DFT results

tetragonal Pd$_{4}$Au$_{3}$Sn [I4/mmm], (100) surface, t$_{film}$ = 4.2 Å by r2SCAN+D3(BJ) (remark: doubtful) -> density of states within about 0.2 eV of the Fermi energy 0.528 states/eV per atom